Simulation summary

Task: estimate the RPBE at r2SCAN's lattice result for a vacancy of O next to interstitial H in alpha-Al2O3 (space group R-3c) (charge -3, C1 symmetry, local vibrational mode: the highest of 3).
Answer: harm. freq. 1852 cm-1

Q: What does r2SCAN+rVV10 give for the band of the Si-H stretch of SiH bonded to three Si (4 modes per cell) on dimerized Si(100)-(2×1) slab with one Si–OH and one Si–H bond per dimer (all Si–OH on the same side of the row) (cell area 1.2 nm²)?
A: The harmonic band position averaged over modes with intensities as weights is 2152 cm-1, the anharmonicity-corrected wavenumber (Morse model) is 2070 cm-1 and the vibrational wavenumber in the harmonic approximation with hydrogen exchanged for deuterium is 1548 cm-1.

Q: What does r2SCAN+rVV10 give for the band of the torsion of OH bonded to Hf (one mode per cell) at the reacting site before the step Hf-O-H* + SiCl4 → Hf-O-SiCl3* + HCl (earlier: HfCl4 binds at O-H and loses Cl as HCl, then H2O replaces the grafted group's Cl with OH, releasing HCl (three times)) on hydroxylated α-cristobalite SiO2(101) (single silanols, 4.9 OH/nm²) (cell area 1.6 nm²) (remark: such values missed their lab check in r2SCAN+rVV10; less sure, as it couples to atoms that were held)?
A: The harm. freq. is 429 cm-1 and the vibrational wavenumber in the harmonic approximation with hydrogen exchanged for deuterium is 328 cm-1.

Q: What does PBEsol at r2SCAN's lattice give for an interstitial H atom in C-type yttrium(III) oxide (charge +1, C1 symmetry, local vibrational mode: the highest of 3, mainly a stretch of O-H) (remark: rough, as the stretch pulls hard on its neighbours)?
A: The harm. freq. is 3006 cm-1.